With r²SCAN, we obtain for Ba5 Ga1 Mg4 (P4/mmm, No. 123) a formation energy of -0.12 eV per atom.
Calculations on Ir2 La1 Ta2 (I4/mmm, No. 139) with OFR2 (remark: doubtful: it includes the strain energy of another functional's geometry) yield a formation energy of -0.64 eV per atom.
Calculations on Co3 Fe2 Pd2 (C2/m, No. 12) with LDA (remark: doubtful: it includes the strain energy of another functional's geometry) yield a formation energy of 0.10 eV per atom.
Calculations on Al2 Hf1 Sc4 (R-3m, No. 166) with LDA (remark: doubtful: it includes the strain energy of another functional's geometry) yield a formation energy of -0.21 eV per atom.
With PBEsol+D3(BJ), we obtain for Au2 C3 S3 (P-1, No. 2) (remark: doubtful: it includes the strain energy of another functional's geometry) a formation energy of 0.20 eV per atom.
With HSE, we obtain for VRu2Zn (Fm-3m) (remark: doubtful: it includes the strain energy of another functional's geometry) a formation energy of -0.36 eV per atom.
Calculations on CuMnBiSe3 (P21/m) with r2SCAN+rVV10 (remark: not the ground state; doubtful: it includes the strain energy of another functional's geometry) yield a formation energy of -0.47 eV per atom.
Calculations on Rh3Sn (P63/mmc) with r²SCAN yield a formation energy of -0.27 eV per atom.
With PET-OMAD-S (machine-learned potential), we obtain for Al5 As2 Sb3 (R3m, No. 160) a formation energy of -0.21 eV per atom.
Calculations on an isolated sheet of Ge1 S6 Sn5 with r²SCAN yield a formation energy of -0.39 eV per atom.
With LDA, we obtain for As1 Cd1 Ge1 P1 (I212121, No. 24) (remark: doubtful: it includes the strain energy of another functional's geometry) a formation energy of -0.06 eV per atom.
Calculations on Ba1 Ir4 La8 (C2/m, No. 12) with TM (remark: doubtful: it includes the strain energy of another functional's geometry) yield a formation energy of -0.38 eV per atom.
Calculations on C2 N1 Nb1 Ti2 (I4mm, No. 107) with vdW-DF3-opt2 (remark: doubtful: it includes the strain energy of another functional's geometry) yield a formation energy of -1.20 eV per atom.
Calculations on Ni2AuSn4 (R-3m) with BEEF-vdW (remark: doubtful: it includes the strain energy of another functional's geometry) yield a formation energy of -0.16 eV per atom.
With GGA-PBEsol, we obtain for FrRbK2Br2Cl2 (P2/m) a formation energy of -1.88 eV per atom.
With mBEEF, we obtain for Cu1 Ga3 Gd1 (I4mm, No. 107) (remark: doubtful: it includes the strain energy of another functional's geometry) a formation energy of -0.56 eV per atom.
With LDA, we obtain for C1 N1 Nb2 (Cmc21, No. 36) (remark: doubtful: it includes the strain energy of another functional's geometry) a formation energy of -0.92 eV per atom.
Calculations on C1 Sn7 (P-43m, No. 215) with r2SCAN-L yield a formation energy of 0.38 eV per atom.
Calculations on C5 N1 Zr8 (Immm, No. 71) with vdW-DF-C09 (remark: doubtful: it includes the strain energy of another functional's geometry) yield a formation energy of -1.11 eV per atom.
With LDA, we obtain for Ca5Pd2 (C2/c) (remark: doubtful: it includes the strain energy of another functional's geometry) a formation energy of -0.48 eV per atom.
With PBEsol+D3(BJ), we obtain for As5 Bi3 Te6 (Pm, No. 6) (remark: doubtful: it includes the strain energy of another functional's geometry) a formation energy of 0.03 eV per atom.
With GGA-PBEsol, we obtain for Al3 Fe2 Mn1 (P4/mmm, No. 123) a formation energy of -0.31 eV per atom.
Calculations on Ge5 S3 Se3 (Cm, No. 8) with PET-OMat-S (machine-learned potential) yield a formation energy of -0.20 eV per atom.
Calculations on B4 N1 P3 (Imm2, No. 44) with HSE (remark: doubtful: it includes the strain energy of another functional's geometry) yield a formation energy of -0.19 eV per atom.
Calculations on Br1 Cl1 H4 La2 (P2/m, No. 10) with vdW-DF-cx (remark: doubtful: it includes the strain energy of another functional's geometry) yield a formation energy of -1.35 eV per atom.
With GGA-PBEsol, we obtain for Co4 Ge1 Mn4 Sn3 Ti4 (P-43m, No. 215) a formation energy of -0.34 eV per atom.
With r2SCAN+rVV10, we obtain for Ni3 Sc2 Zn1 (P63/mmc, No. 194) a formation energy of -0.49 eV per atom.
Calculations on YRh2Zn2 (P4/mbm) with rev-vdW-DF2 (remark: doubtful: it includes the strain energy of another functional's geometry) yield a formation energy of -0.55 eV per atom.
Experiment gives InS (Pnnm) a formation enthalpy of -133.9 kJ/mol (298 K). With WC, we obtain for orthorhombic indium monosulfide (Pnnm, No. 58) (remark: doubtful: it includes the strain energy of another functional's geometry) a formation energy of -0.54 eV per atom.
Calculations on F2 Hf1 O6 P2 (P-3m1, No. 164) with r2SCAN+D3(BJ) yield a formation energy of -2.99 eV per atom.
Calculations on NbVMo2B4 (Amm2) with HSE (remark: doubtful: it includes the strain energy of another functional's geometry) yield a formation energy of -0.75 eV per atom.
With PET-OMat-S (machine-learned potential), we obtain for Co1 Cu6 (R-3m, No. 166) a formation energy of 0.04 eV per atom.